compound & space group & theory & calculated smallest direct bandgap minus fundamental bandgap of an isolated layer [eV] & isolated-layer ionization energy IE (work function if metallic) [eV] & ΔE_vac across an isolated layer [eV] & calculated band gap increase from bulk to freestanding monolayer [eV] & areal magnetization of an isolated monolayer [μB per nm²] \\
\hline
tetragonal BiOI & P4/nmm & r2SCAN+rVV10 & 0.42 & 6.59 & 0.00 & 0.02 & 0 \\
HfS2 & P63/mmc & r2SCAN+rVV10 & 0.29 & 7.22 & 0.00 & 0.96 & 0 \\